Calculations on CaPtAl2 (space group R3m) with r2SCAN+SOC (remark: doubtful: it includes the strain energy of another functional's geometry) yield an E_form of -0.85 eV/atom. Calculations on Pb2SSe (space group Cmmm) with PET-OMat-S (machine-learned potential) yield an E_form of -0.56 eV/atom. Calculations on Sr4TiRuO8 (strontium titanium ruthenium oxide) (space group Cmmm, #65) with r2SCAN meta-GGA yield an E_form of -2.90 eV/atom. With DFT-LDA, we obtain for Ga2NP (space group Cm, #8) (remark: doubtful: it includes the strain energy of another functional's geometry) an E_form of -0.31 eV/atom. With BEEF-vdW, we obtain for GdPdSb (gadolinium palladium antimonide) (space group P6_3mc, #186) (remark: doubtful: it includes the strain energy of another functional's geometry) an E_form of -1.02 eV/atom. With r2SCAN meta-GGA, we obtain for Mn4Fe3NiGe4 (manganese iron nickel germanide) (space group Imm2, #44) (remark: doubtful) an E_form of -0.12 eV/atom. With DFT-LDA, we obtain for Ga2GeO5 (space group Pnnm, #58) (remark: doubtful: it includes the strain energy of another functional's geometry) an E_form of -2.06 eV/atom. With OFR2, we obtain for Zr3CP (space group Cmcm, #63) (remark: doubtful: it includes the strain energy of another functional's geometry) an E_form of -1.17 eV/atom. Calculations on CsCl-type CaPd with PET-OMat-S (machine-learned potential) yield an E_form of -0.66 eV/atom. Calculations on Ru5Rh3Co4 (space group P3m1) with r2SCAN meta-GGA (remark: doubtful) yield an E_form of 0.07 eV/atom. Calculations on HfFeNiSi2 (hafnium iron nickel silicide) (space group I-4m2, #119) with BEEF-vdW (remark: doubtful: it includes the strain energy of another functional's geometry) yield an E_form of -0.63 eV/atom. With DFT (PBEsol), we obtain for Sr2CaBN3 (space group P4/mmm, #123) an E_form of -1.04 eV/atom. With MACE-MPA-0 (machine-learned potential), we obtain for Hf2TiO6 (hafnium titanium oxide) (space group P4_2/mnm, #136) an E_form of -3.51 eV/atom. Calculations on TiSiNbGe3 (space group C2) with r2SCAN+SOC (remark: doubtful: it includes the strain energy of another functional's geometry) yield an E_form of -0.39 eV/atom. Calculations on CsLi3Nb4S12 (cesium lithium niobium sulfide) (space group Im-3, #204) with HSE06 hybrid DFT yield an E_form of -0.97 eV/atom. Calculations on the Nb-V-Tl compound Nb2V3Tl (space group Amm2, #38) with HSE06 hybrid DFT yield an E_form of 0.12 eV/atom. With mBEEF, we obtain for cubic Laves phase ZrIr2 an E_form of -0.80 eV/atom. With SG4, we obtain for SrAg2AlSe4 (strontium silver aluminum selenide) (space group I222, #23) (remark: doubtful: it includes the strain energy of another functional's geometry) an E_form of -0.77 eV/atom. Calculations on the Sr-Rh compound Sr2Rh (space group Fm-3m, #225) with r2SCAN meta-GGA yield an E_form of -0.12 eV/atom. Calculations on Ni2Pt2Al3Si5 (nickel platinum aluminum silicide) (space group Fmm2, #42) with HSE06 hybrid DFT (remark: doubtful: it includes the strain energy of another functional's geometry) yield an E_form of -0.65 eV/atom. Calculations on Rb2ZnAsH (space group P2_1/m, #11) with DFT (PBEsol) yield an E_form of -0.33 eV/atom. With PET-OMAD-S (machine-learned potential), we obtain for Ag2HgGeS4 (space group I-4) an E_form of -0.24 eV/atom. Calculations on the Sc-Pd-Ni compound ScPd2Ni (space group P4/mmm, #123) with HSE06 hybrid DFT (remark: doubtful: it includes the strain energy of another functional's geometry) yield an E_form of -0.80 eV/atom. With vdW-DF-cx, we obtain for Hf2ZrTiO2 (hafnium zirconium titanium oxide) (space group C2/m, #12) (remark: doubtful: it includes the strain energy of another functional's geometry) an E_form of -1.89 eV/atom.